Computed values

crystal	space group	case	theory	result
Co13Nd3B2	P6/mmm, No. 191	-	r2SCAN	density 8.48 g/cm³; energy relative to the most stable decomposition products 66 meV per atom; DOS at the Fermi level 0.89 per eV per atom
In3La2Ca	P4/mmm, No. 123	-	r2SCAN, with independent particles	k_film(365 nm) 2.64; film refractive index at 365 nm 1.64
MgTeO4	P2_1/c, No. 14	element: O	harmonic phonons in HSE06 (as a correction to r2SCAN's)	one-dimensional root-mean-square displacement of oxygen at 0 K (HSE06) 0.0526 Å; one-dimensional root-mean-square displacement of oxygen at 298 K (HSE06) 0.072 Å
AlCaSr2O4F	Fmmm, No. 69	-	r2SCAN	formation energy from the elements -3.4 eV per atom